Computed values

With r2SCAN with independent particles and HSE06's gap, we obtain for Rb2GeF6 (space group P-3m1) (gap: HSE06, wavelength: 589, thickness: 500) an IPA optical dielectric constant of 2.07.
Calculations on trigonal LaAgCdP₂ (space group P3m1) (gap: HSE06, wavelength: 589, thickness: 500) with r2SCAN with independent particles and HSE06's gap yield an IPA optical dielectric constant of 12.66.
With r2SCAN+rVV10 with independent particles and r2SCAN+rVV10's gap, we obtain for rhombohedral Ca₂BiCl (space group R3̄m) (gap: own, wavelength: 589, thickness: 500) an IPA optical dielectric constant of 7.38.